Calculated properties

tetragonal La₂CuAl₇ (No. 115) by r2SCAN meta-GGA → small-sphere absorption in water over the 400–700 nm range 12 μm²/μm³, small-sphere absorption in water over the 700–1350 nm range 3.9 μm²/μm³
monoclinic Pd(BF₄)₂ (No. 12) by r2SCAN+rVV10 → cell volume per atom 11.5 A^3/atom
tetragonal Pt₂CuSn (No. 123) by r2SCAN meta-GGA → CIE L* 78, a* coordinate in CIELAB color space 0.00, CIE b* 3, C*_ab 3
FeCoB (Fmmm) by r2SCAN meta-GGA → ρλ figure of merit along the worst transport axis 12.1 ×10⁻¹⁶ Ω m², current spin polarisation P 33 %